DFT results

formula & symmetry & system & lab value & method & remark & result \\
\hline
Hf$_3$N$_4$Zr & P$\bar{6}$m2, #187 & neutral Hf-site vacancy ($\mathrm{V_{Hf}}$) (site 2 of 2), 32-atom cell & - & BEEF-vdW & - & density of states within about 0.4 eV of the Fermi level 0.260 states/eV per atom \\
AgAlTe2 & I-42d & S substituting for Te, 1 in 16 & undoped AgAlTe2 (I-42d): band gap = 2.27 eV & DFT-r2SCAN & - & theoretical widest gap near the Fermi level 1.667 eV; theoretical gap between filled and empty levels 1.667 eV \\
F$_6$GeK$_2$Mn & R$\bar{3}$, #148 & substitutional Al on the Ge site ($\mathrm{Al_{Ge}}$), 1 in 4 & - & DFT-r2SCAN & - & lattice constant a 6.083 Å; lattice constant c 14.19 Å; mean distance from the doped site to its 6 nearest neighbours 1.837 Å; change in volume per atom -2.211 % \\
SiTa$_3$(110) surface & I$\bar{4}$, #82 & 14.4 Å film & bulk SiTa3 (A15, Pm-3n): band gap = 0 eV (a metal, no gap) & DFT-HSE06 & - & theoretical band gap 0.00 eV \\
AgS$_6$Ti$_3$ & P$\bar{3}$1c, #163 & neutral Ti self-interstitial ($\mathrm{Ti_{i}}$), 40-atom cell, from the pure elements & - & SevenNet-l3i5 (machine-learned potential) & - & formation energy -1.57 eV \\
F$_6$PbPd & R$\bar{3}$m, #166 & neutral interstitial H ($\mathrm{H_{i}}$), 32-atom cell, from the pure elements & - & MACE-MPA-0 (machine-learned potential) & - & formation energy -1.16 eV \\
Na$_5$NpO$_6$ & C2/m, #12 & substitutional Sr on the Na site ($\mathrm{Sr_{Na}}$) (site 3 of 3), 1 in 15 & - & PBEsol+U & - & net spin moment of the cell 1 μB; largest spin moment on one atom 0.568 μB \\
BaTiSe3 & P3m1 & (11-20) surface, 6.8 Å film & - & DFT-HSE06 & - & ionization energy 5.46 eV \\
RbSb$_2$Se$_4$(110) surface & P$\bar{1}$, #2 & 10.6 Å film & - & r2SCAN+D3(BJ)-ATM & doubtful: it includes the strain energy of another functional's geometry & surface energy 0.26 J/m² \\
O$_6$PoPtSr & P312, #149 & neutral interstitial Ar ($\mathrm{Ar_{i}}$), 27-atom cell, from the pure elements & - & DFT (LDA) & doubtful: it includes the strain energy of another functional's geometry & formation energy 2.22 eV \\
LaPd$_7$ & Fm$\bar{3}$m, #225 & substitutional Ce on the La site ($\mathrm{Ce_{La}}$), 1 in 4 & - & DFT-HSE06 & - & substitution energy -1.02 eV \\
Ni$_3$Si$_4$(11$\bar{2}$0) surface & R$\bar{3}$m, #166 & 9.0 Å film & - & DFT (LDA) & doubtful: it includes the strain energy of another functional's geometry & surface energy 1.95 J/m² \\
Nb3W5 & Im-3m & neutral W-on-Nb antisite, 32-atom cell, W-rich & - & DFT-HSE06 & doubtful: it includes the strain energy of another functional's geometry & formation energy -0.20 eV \\
AuCa$_2$Ga(110) surface & Fm$\bar{3}$m, #225 & 7.6 Å film & - & MACE-MPA-0 (machine-learned potential) & - & surface energy 0.57 J/m² \\
AlFe$_6$Sn & P4/mmm, #123 & neutral Sn-site vacancy ($\mathrm{V_{Sn}}$), 32-atom cell, from the pure elements & - & DFT-PBEsol & - & formation energy 2.04 eV \\
TaNb3Mo4 & Pmmm & neutral Mo vacancy (next to 4 Nb and 4 Ta), 32-atom cell & - & DFT-r2SCAN & - & mean outward shift of the defect site's first shell of neighbours -0.040 Å; largest shift of a host atom 0.046 Å \\
PtTi(110) surface & P4/mmm, #123 & 5.9 Å film & - & DFT-HSE06 & - & theoretical band gap 0.00 eV \\
Cl$_3$IK$_4$ & Pm$\bar{3}$m, #221 & - & - & AM05 & - & longitudinal speed of sound in a polycrystal 3.284 km/s; transverse speed of sound in a polycrystal 1.874 km/s; elastic Debye temperature 187.3 K \\
Au$_5$Sn & R32, #155 & - & - & HSE12s & - & density of states within about 0.4 eV of the Fermi level 0.241 states/eV per atom \\
In$_3$Pd$_2$ & P$\bar{3}$m1, #164 & - & - & DFT-PBEsol & - & density of states within about 0.4 eV of the Fermi level 0.286 states/eV per atom \\
NZr$_2$ & I4$_1$/amd, #141 & - & - & MS1 & - & density of states within about 0.2 eV of the Fermi level 0.397 states/eV per atom \\
Rh$_2$Sn$_2$Sr & P4/nmm, #129 & neutral Rh-site vacancy ($\mathrm{V_{Rh}}$) (5-fold site), 30-atom cell, from the pure elements & - & r2SCAN+D3(BJ) & - & formation energy 1.20 eV \\
Ba2SrSn2Sb4 & C2/m & (010) surface, 5.3 Å film & - & DFT (LDA) & - & ionization energy 3.21 eV \\
NiPd$_3$Pt$_4$Sn$_4$ & Cm, #8 & - & - & DFT (LDA) & - & density of states within about 0.4 eV of the Fermi level 0.347 states/eV per atom \\